First-principles data

AM05 run on orthorhombic Sr4MoWO8 (Cmmm) (remark: doubtful: the cell and its end members may not have kept one structure) finished: energy of mixing from Sr2MoO4 and Sr2WO4 in the I4/mmm structure = -8.130 meV/atom